DFT results

When a neutral Y vacancy in Y2CrMnO6 in P21/c (40-atom cell) is calculated with HSE06 (remark: not the ground state; doubtful: the result may owe much to the strain of another method's geometry), the calculated largest spacing between adjacent energy levels near the Fermi level is 0.663 eV and the calculated energy of the lowest unoccupied state relative to the highest occupied state is 0.305 eV.
We ran v2-sregTM on Zr₅Mo(110) in No. 123 (9.3 Å thick film) and found that its density of electronic states g(E) within roughly 0.2 eV on either side of the Fermi level is 1.288 states/eV per atom.
We ran PBEsol on the In(Cu) defect (4-fold site) in paramelaconite (Cu₄O₃) (site fraction 1/16) (remark: doubtful: it relaxed to a cell whose proportions differ from the given one's by over 8%) and found that its substitution energy is -0.88 eV.
We ran LDA on the Hf(Ag)× defect in HfRh₂Ag in No. 123 (32-atom supercell, referenced to the pure elements) (remark: doubtful: it includes the strain energy of another functional's geometry) and found that its ΔEf is -2.26 eV.